## MgCd2HgTe4(11-20) slab (#160), 6.9 Å film
r²SCAN results
electron affinity: 3.7 eV

## LaPtSbO6 (P312), neutral Sb interstitial, 54-atom cell, from the pure elements
GGA-PBEsol results
formation energy: 2.5 eV